Calculated properties

formula & space group & system & method & remark & result \\
\hline
Pt-Al compound PtAl$_{2}$ & Fm-3m, cubic & P$_{i}$, most stable site, P takes a site of Pt and pushes that atom out, P next to 8 Al, host Pt displaced off the lattice sites & r²SCAN & - & smallest ħω of the three localized P modes in a rigid host lattice 28 meV; P LVM energy (middle of 3 modes, fixed host) 28 meV; ħω_max of the three P modes (fixed host) 30 meV \\
Si$_{0.5}$Ge$_{0.5}$(100) with OH and H coadsorbed at the Si and Ge sites, respectively, of every dimer, on alternate sides of the row & - & C atom (in C5H8O2; bonded to 3 H and C; one of 2 alike) of reacted acetylacetone (enol) (inserted into a surface Ge-Si bond), coverage 0.82 per nm² & r2SCAN ΔSCF on r2SCAN+rVV10 geometries & not checked against measurements; one random arrangement of the alloy; other products may be lower & core-level C 1s binding-energy shift relative to C bonded to 3 H and C in gaseous Hacac, a mean over 2 such atoms -2.19 eV; initial-state part of the C 1s shift (relative to C bonded to 3 H and C in gaseous Hacac, a mean over 2 such atoms) -0.30 eV; final-state (screening) part of the C 1s shift (relative to C bonded to 3 H and C in gaseous Hacac, a mean over 2 such atoms) -1.89 eV \\
SiO$_{2}$(101) (α-cristobalite, 4.9 single silanols/nm²) & - & reaction O-WF5* + tBuOH → O-WF4(OtBu)* + HF (co-reactant's ligand exchange; following O-H* + WF6 → O-WF5* + HF; the grafted W is bonded to one O of the surface), 1.63 nm² cell & transition-state theory on HSE06-D3(BJ)//r2SCAN+rVV10 with a ωB97M-V cluster correction & r2SCAN+rVV10 missed its lab check on barriers; a higher saddle may lie on the way & base-10 log of the elementary-step rate constant, in s⁻¹, from the adsorbed initial state at 100 °C -3.5; base-10 log of the elementary-step rate constant, in s⁻¹, from the adsorbed initial state at 200 °C -0.3; base-10 log of the elementary-step rate constant, in s⁻¹, from the adsorbed initial state at 300 °C 1.9; base-10 log of the elementary-step rate constant, in s⁻¹, from the adsorbed initial state at 400 °C 3.4 \\
diamond cubic Si & Fd-3m & As on Si's site next to interstitial Si, net spin 1 μB at charge 0 and 0 μB at charge -1 & HISS & it has rearranged away from the named sites & generalised configuration coordinate offset ΔQ between the 0 and -1 charge states 5.45 amu^½ Å; ΔR$_{max}$ between charge states 0 and -1 0.60 Å \\
bare amorphous InGaZnO$_{4}$ & - & one impact of a neutral 15 eV Ar atom, incident along the normal, aimed at a point 0.1 Å from the middle of the widest gap between the top atoms, on a line that passes 1.13 Å from O 1.8 Å below the top and 1.83 Å from Zn 2.4 Å below the top, slab at 0 K, depths below the host's highest atom, negative above it & r2SCAN molecular dynamics & the total energy wasn't well conserved; one trajectory, not a mean; a learned potential made the glass & kinetic energy of the projectile at t = 58 fs 5.56 eV; kinetic energy of the projectile at t = 87.4 fs 1.92 eV; kinetic energy of the projectile at t = 165.4 fs 1.76 eV; kinetic energy of the projectile at t = 228.4 fs 1.78 eV; kinetic energy of the projectile at t = 270.4 fs 1.74 eV \\
bixbyite In$_{2}$O$_{3}$ & Ia-3, cubic & N$_{i}$, net spin 1 μB at charge +2 and 2 μB at charge +1 & DD-r2SCAN & from an extrapolated curve; such values missed their lab check & Franck–Condon shift d$_{FC}$ in charge state +2, from the geometry of charge state +1 2.81 eV; Franck–Condon shift d$_{FC}$ in charge state +1, from the geometry of charge state +2 3.58 eV \\
N-covered InP(110) at a coverage of 1.4 N atoms/nm², starting from the clean surface & - & removal of one surface atom as In(g), 1.47 nm² cell & RPBE//r2SCAN+rVV10 & not checked against measurements; a rebuilt layer, which a real surface needn't reach; an upper bound; this coverage is unstable against its neighbours, or a lower structure was missed & minimum removal energy over the sites sampled, any ligands coming from the surface 2.12 eV \\
an O vacancy near the interface of SiO2 on the polar faces of Al0.25Ga0.75N & - & 1.4 Å into the amorphous SiO2 from interface 1, the metal face, (0001), of Al0.25Ga0.75N against SiO2, at a site bonded to 1 Ga + 2 Si & HSE06 & one site in one model; the carrier is trapped on other atoms nearby; this method missed its lab check & isotropic hyperfine coupling constant A$_{iso}$ of the 69Ga nucleus with the most spin density, charge state +1 4064.3 MHz \\